DFT results

rock-salt TiC (Fm-3m); LDA; density of states within about 0.2 eV of the Fermi level: 0.149 states/eV per atom; shear modulus (Hill average): 199.7 GPa; Young's modulus (Hill average): 485.4 GPa; elastic constant C11: 593.7 GPa; elastic constant C12: 129.3 GPa; elastic constant C44: 180.6 GPa [measured: shear modulus = 186 GPa (single crystal, 298 K), Young's modulus = 451 GPa (fcc), C11 = 512 GPa (single crystal), C12 = 113 GPa (NaCl structure), C44 = 175 GPa (cubic, single crystal, 298 K)]
Si<sub>4</sub>GeSn<sub>3</sub> (Cm), under biaxial strain of +1.2% in the (001) plane; GGA-PBE; volume: 26.6 Å³ per atom